Calculated properties

monoclinic NbTe2 by vdW-DF3-opt2 => D_calc 7.40 g/cm^3, signed distance to the hull of all other phases (positive above) -51 meV per atom, Fermi-level density of states 0.40 per eV per atom; vs expt.: density = 7.62 g/cm³
löllingite (As2Fe) by DFT-r2SCAN => D_calc 7.60 g/cm^3, signed distance to the hull of all other phases (positive above) -42 meV per atom, crystal binding energy relative to isolated atoms 3.60 eV atom⁻¹; vs expt.: density = 7.4 g/cm³ (loellingite)